r2SCAN meta-GGA predicts that TiIr$_2$ (No. 65) has a B$_0$ of 287 GPa.
r2SCAN meta-GGA predicts that Al2SnTe (I-42d) (on the lattice of Al2SnSe) has a hole effective mass m$_h$* harmonically averaged over directions of 0.316 mₑ, a Voigt–Reuss–Hill shear modulus of 27.00 GPa, a Young's modulus (Voigt–Reuss–Hill average) of 72.58 GPa, a C11 of 98.99 GPa and a C12 of 68.49 GPa.
MACE-MPA-0 (machine-learned potential) gives Cu2Se3 (Immm) a Voigt–Reuss–Hill shear modulus of 20.15 GPa, a Young's modulus (Voigt–Reuss–Hill average) of 54.37 GPa, a Poisson's ratio (Hill) of 0.349, a v$_L$ (polycrystal) of 3.790 km/s, a transverse elastic wave velocity in the polycrystal of 1.823 km/s and a θ$_D$ from the mean sound velocity of 225.0 K.
r2SCAN meta-GGA predicts that ordered Al$_{0.5}$Ga$_{0.5}$NbO$_4$ (No. 8) (under uniaxial strain of +1% in the [001] direction, other dimensions fixed) (remark: doubtful) has a hole effective mass m$_h$* harmonically averaged over directions of 2.606 mₑ.
r2SCAN meta-GGA gives Zr$_3$In$_2$S$_6$ (No. 12) a calculated electronic band gap of 0.00 eV.
HSE06 hybrid DFT predicts that ordered Zr$_{0.75}$Ti$_{0.25}$Sb (No. 156) has an electronic density of states near the Fermi level (within about 0.4 eV) of 0.427 states/eV per atom.
HSE06 hybrid DFT predicts that BaSrCaPbSe$_4$ (No. 2) (P-1-ordered) has a ΔH$_f$ of -1.82 eV/atom.
HSE06+D3 predicts that C$_{28}$H$_{26}$Sn$_2$ (No. 2) (remark: doubtful: two programs disagree under rVV10) has a m$_e$* of 3.12 mₑ.